Simulation summary

zinc-blende ZnSe [F-43m], vacancy of Se next to interstitial H, in its lowest form at each charge
functional: HSE06 hybrid DFT
remark: not checked against measurements
transition level above valence band (+1/-1): 2.09 eV
pressure coefficient of the transition level's height above the valence band (+1/-1): -58 meV/GPa
pressure coefficient of the transition level's depth below the conduction band (+1/-1): 131 meV/GPa

gaseous Ta(NEtMe)2, name: bis(ethylmethylamido)tantalum
functional: G0W0@ωB97X-D3(BJ)//ωB97X-D3(BJ)
remark: not checked against measurements
binding energy of occupied level 13 (counted from the highest, with levels of like energy grouped): 15.3 eV
binding energy of occupied level 14 (counted from the highest, with levels of like energy grouped): 15.7 eV
binding energy of occupied level 15 (counted from the highest, with levels of like energy grouped): 15.9 eV
binding energy of occupied level 16 (counted from the highest, with levels of like energy grouped): 16.2 eV
binding energy of occupied level 17 (counted from the highest, with levels of like energy grouped): 19.3 eV
binding energy of occupied level 18 (counted from the highest, with levels of like energy grouped): 21.6 eV